* RbGeH₃ (P2₁/m): HSE06 density 2.748 g/cm³, mean distance to the nearest neighbour 1.891 Å, lattice constant a 5.005 Å, lattice constant b 5.659 Å, lattice constant c 7.301 Å, β of the conventional cell 109.7 °
* La5TaNbO12 (C2): r2SCAN density 6.506 g/cm³, mean distance to the nearest neighbour 2.199 Å, lattice constant a 12.98 Å, lattice constant b 6.107 Å, lattice constant c 7.826 Å, β of the conventional cell 107.4 °
* Mn₃Fe₄Co (Pmm2): PBEsol (remark: doubtful) density 9.249 g/cm³, mean distance to the nearest neighbour 2.391 Å, lattice constant a 2.432 Å, lattice constant b 3.880 Å, lattice constant c 8.508 Å, mean distance from Fe to its 12 nearest neighbours 2.420 Å
* TiSn₂TaSe₅S₃ (Pm): r²SCAN+D3(BJ) density 5.577 g/cm³, mean distance to the nearest neighbour 2.529 Å, lattice constant a 6.007 Å, lattice constant b 3.613 Å, lattice constant c 13.14 Å, β of the conventional cell 90.47 °